## MnPtNi4 (space group No. 65)
PET-OMat-S (machine-learned potential) results
formation energy: -0.14 eV per atom

## Ba4Zn6TlInSn8 (space group No. 121)
PET-OMat-S (machine-learned potential) results
formation energy: -0.39 eV per atom

## Mn2CoNi4 (space group No. 44)
MACE-MPA-0 (machine-learned potential) results
formation energy: 0.00 eV per atom

## In3Al2P3As2 (space group No. 160)
LDA results
remark: doubtful: it includes the strain energy of another functional's geometry
formation energy: -0.32 eV per atom